When Sb_Si at a 60-degree perfect dislocation in Si (elemental silicon) (space group Fd$\bar{3}$m) (Burgers vector 1/2⟨110⟩, line along ⟨110⟩, glide plane (111), core structure: glide set, with a 5/7 ring and its core atoms paired along the line, one defect per 15.4 Å of line) is calculated with DFT-r2SCAN (remark: this method missed its lab check), the defect–dislocation binding energy at E$_F$ = E$_V$ + 0.21 eV, positive for attraction is 0.50 eV and the defect–dislocation binding energy at E$_F$ = E$_V$ + 0.34 eV, positive for attraction is 0.50 eV.